Simulation summary

Compound & Space group & System & Theory & Remark & Result \\
\hline
HfTiVS6 & P3m1 & - & rev-vdW-DF2 & - & E$_{form}$ -1.36 eV per atom \\
cubic Mn$_4$MoTi & F$\bar{4}$3m, #216 & - & DFT (PBEsol) & - & cell volume per atom 12.1 Å^3/atom \\
Zr5NiZn4 & P4/mmm & - & MACE-MPA-0 (machine-learned potential) & - & E$_{form}$ -0.29 eV per atom \\
Hg$_6$S$_3$Se$_2$Te & - & atomically thin sheet & DFT (r2SCAN) & - & a-axis lattice constant 4.242 Å; b 16.71 Å; average distance from each atom to its closest neighbor 2.550 Å; thickness excluding van der Waals radii 7.250 Å; distance from tellurium to the closest atom in its first coordination shell 2.734 Å; first-shell Te bond distance (max.) 2.771 Å \\
orthorhombic HfN$_4$Sc$_3$ & Cmmm, #65 & - & DFT (r2SCAN) & - & a-axis lattice constant 6.376 Å; b 9.010 Å; length of lattice vector c 3.185 Å; calculated density 6.705 g/cm3; average distance from each atom to its closest neighbor 2.239 Å; distance from nitrogen to the closest atom in its first coordination shell 2.223 Å \\
rhombohedral B$_2$InN$_5$Sc$_2$ & R3m, #160 & 1.5 GPa & DFT (LDA) & - & computed E$_{gap}$ 0.00 eV \\
trigonal Ge$_2$Ni$_7$Si$_2$ & P3m1, #156 & - & vdW-DF-C09 & doubtful: it includes the strain energy of another functional's geometry & E$_{form}$ -0.33 eV per atom \\
tetragonal Mg$_2$S$_4$SeZn$_3$ & I$\bar{4}$m2, #119 & - & DFT (r2SCAN) & - & calculated density 3.518 g/cm3; average distance from each atom to its closest neighbor 2.386 Å; a-axis lattice constant 3.911 Å; length of lattice vector c 27.89 Å; average distance from the Mg site to its 4 nearest neighbors 2.482 Å \\
Mg2ZnHg3O6 & C2/m & - & DFT (r2SCAN) & - & cell volume per atom 13.4 Å^3/atom \\
cubic LaMn$_2$ & Fd$\bar{3}$m, #227 & - & SevenNet-l3i5 (machine-learned potential) & not the ground state & bulk elastic modulus 97 GPa \\
tetragonal BiSbU & P4/nmm, #129 & (100) in-plane biaxial strain of +1.2% & DFT (PBEsol) & - & magnetic moment per atom 0.65 μ_B/atom \\
Ba2Sr2Zn & I4/mmm & +2.25% uniaxial strain along [100], other dimensions held & DFT (PBEsol) & - & computed E$_{gap}$ 0.00 eV \\
tetragonal Au$_2$CuGa & P4/mmm, #123 & - & DFT (PBEsol) & - & c$_{13}$ 146.3 GPa; c$_{33}$ 155.8 GPa; c$_{44}$ 49.49 GPa; Poisson's ratio (Voigt–Reuss–Hill average) 0.428; polycrystalline longitudinal elastic wave velocity v$_l$ 3.533 km/s; transverse sound velocity v$_t$ of the polycrystalline aggregate 1.250 km/s \\
MgCu4Sn-type MgNi$_4$Y & - & - & DFT (r2SCAN) & - & cell volume per atom 13.9 Å^3/atom \\
rhombohedral AgCa$_2$Cl$_6$Li & R3, #146 & - & hybrid DFT (HSE06) & - & cell volume per atom 25.0 Å^3/atom \\
orthorhombic Al$_3$Co$_3$MoNb & Pmm2, #25 & - & PBEsol+DMFT & - & largest paramagnetic-state d-shell local moment at long times 1.084 Bohr magnetons; max. d-shell μ$_{inst}$ 1.784 Bohr magnetons; QP mass enhancement 2.160 \\